DFT results

Compound  Space group  Functional  Result
filled skutterudite SrRu4Sb12  -  r2SCAN  current spin polarization P (majority minus minority) 0.00 %; lowest plasma frequency ω_p along any direction 1.59 eV; maximum plasma frequency over all directions 1.59 eV; ρλ figure of merit 57.5 10⁻¹⁶ Ω m²; minimum ρλ over the transport axes 57.5 10⁻¹⁶ Ω m²; resistivity scaling figure of merit ρ_0 × λ (worst axis) 57.5 10⁻¹⁶ Ω m²
tetragonal In4Se  I4/m, no. 87  r²SCAN+rVV10  current spin polarization P (majority minus minority) 0.00 %; rms Fermi velocity 9.90 10⁵ m/s; lowest plasma frequency ω_p along any direction 5.74 eV; ρλ figure of merit 13.4 10⁻¹⁶ Ω m²; minimum ρλ over the transport axes 10.7 10⁻¹⁶ Ω m²; resistivity scaling figure of merit ρ_0 × λ (worst axis) 15.3 10⁻¹⁶ Ω m²
monoclinic MoRu2  C2/m, no. 12  r2SCAN  current spin polarization P (majority minus minority) 0.00 %; lowest plasma frequency ω_p along any direction 4.98 eV; maximum plasma frequency over all directions 6.33 eV; ρλ figure of merit 8.1 10⁻¹⁶ Ω m²; minimum ρλ over the transport axes 6.4 10⁻¹⁶ Ω m²; resistivity scaling figure of merit ρ_0 × λ (worst axis) 10.3 10⁻¹⁶ Ω m²
tetragonal HfNiAu  I4mm, no. 107  r2SCAN  current spin polarization P (majority minus minority) 0.00 %; lowest plasma frequency ω_p along any direction 3.65 eV; maximum plasma frequency over all directions 4.73 eV; ρλ figure of merit 15.5 10⁻¹⁶ Ω m²; minimum ρλ over the transport axes 14.0 10⁻¹⁶ Ω m²; resistivity scaling figure of merit ρ_0 × λ (worst axis) 19.6 10⁻¹⁶ Ω m²
Ti2SiC  P63/mmc  r2SCAN  current spin polarization P (majority minus minority) 0.00 %; lowest plasma frequency ω_p along any direction 4.52 eV; maximum plasma frequency over all directions 4.90 eV; ρλ figure of merit 12.8 10⁻¹⁶ Ω m²; minimum ρλ over the transport axes 12.6 10⁻¹⁶ Ω m²; resistivity scaling figure of merit ρ_0 × λ (worst axis) 12.9 10⁻¹⁶ Ω m²
orthorhombic Hf2PtN  Cmcm, no. 63  r2SCAN  current spin polarization P (majority minus minority) 0.00 %; lowest plasma frequency ω_p along any direction 3.00 eV; maximum plasma frequency over all directions 5.04 eV; ρλ figure of merit 12.5 10⁻¹⁶ Ω m²; minimum ρλ over the transport axes 9.7 10⁻¹⁶ Ω m²; resistivity scaling figure of merit ρ_0 × λ (worst axis) 20.9 10⁻¹⁶ Ω m²
hexagonal Hf4AlC3  P63/mmc, no. 194  r2SCAN  current spin polarization P (majority minus minority) 0.00 %; lowest plasma frequency ω_p along any direction 1.90 eV; maximum plasma frequency over all directions 3.90 eV; ρλ figure of merit 27.2 10⁻¹⁶ Ω m²; minimum ρλ over the transport axes 20.5 10⁻¹⁶ Ω m²; resistivity scaling figure of merit ρ_0 × λ (worst axis) 79.5 10⁻¹⁶ Ω m²
trigonal Nb3B2  P-3m1, no. 164  r²SCAN+rVV10  current spin polarization P (majority minus minority) 0.00 %; rms Fermi velocity 3.68 10⁵ m/s; lowest plasma frequency ω_p along any direction 3.21 eV; ρλ figure of merit 12.5 10⁻¹⁶ Ω m²; minimum ρλ over the transport axes 10.9 10⁻¹⁶ Ω m²; resistivity scaling figure of merit ρ_0 × λ (worst axis) 17.6 10⁻¹⁶ Ω m²